We ran LDA on B2 RuSi (remark: doubtful) and found that its mean density of states in a window of roughly ±0.2 eV centred on E_F is 0.133 states/eV per atom.

When Pb3Si7 (space group #160) is calculated with r2SCAN, the mean density of states in a window of roughly ±0.2 eV centred on E_F is 0.061 states/eV per atom.

When NiFe (space group #221) is calculated with MS2, the mean density of states in a window of roughly ±0.2 eV centred on E_F is 1.056 states/eV per atom, the average Fermi velocity is 3.607 10⁵ m/s, the degree of spin polarisation around E_F is -71.09 % and the largest on-site spin moment is 2.856 Bohr magnetons. Experimentally, Fe0.5Ni0.5 (alloy, Fm-3m) has an ordered moment of 2.6 μB (for Fe, neutron diffraction and magnetometry).

We ran r2SCAN+rVV10 on Hf2TiCrN4 (space group #10) (biaxial ε_∥ = +3%, (100) plane) and found that its mean density of states in a window of roughly ±0.2 eV centred on E_F is 0.452 states/eV per atom, its degree of spin polarisation around E_F is 12.89 % and its largest on-site spin moment is 2.513 Bohr magnetons.

We ran PBE on Pd3AgCuIn (space group #187) (pressurized to 2.5 GPa) and found that its mean density of states in a window of roughly ±0.2 eV centred on E_F is 0.361 states/eV per atom.

When ordered Si0.5Ge0.25Sn0.25 (space group #160) is calculated with PBEsol, the mean density of states in a window of roughly ±0.2 eV centred on E_F is 0.071 states/eV per atom.

We ran SCAN on V2AlC MAX phase (space group #194) (biaxial ε_∥ = +2%, (0001) plane) and found that its mean density of states in a window of roughly ±0.2 eV centred on E_F is 0.567 states/eV per atom.

When Al (space group #225) is calculated with PBE, the mean density of states in a window of roughly ±0.2 eV centred on E_F is 0.389 states/eV per atom and the average Fermi velocity is 15.00 10⁵ m/s.

We ran PBE+D3(BJ) on TiPtTe4 (space group #10) and found that its mean density of states in a window of roughly ±0.2 eV centred on E_F is 0.590 states/eV per atom, its degree of spin polarisation around E_F is 19.74 % and its largest on-site spin moment is 0.190 Bohr magnetons.

We ran r2SCAN on LaB6 (space group #221) and found that its mean density of states in a window of roughly ±0.2 eV centred on E_F is 0.114 states/eV per atom.

We ran WC on NiAuPd2In2 (space group #156) and found that its mean density of states in a window of roughly ±0.2 eV centred on E_F is 0.442 states/eV per atom.

When PbCaFeTaO6 (space group F-43m) (at 6 GPa) is calculated with LAK, the mean density of states in a window of roughly ±0.2 eV centred on E_F is 0.560 states/eV per atom, the degree of spin polarisation around E_F is -39.13 % and the largest on-site spin moment is 2.138 Bohr magnetons.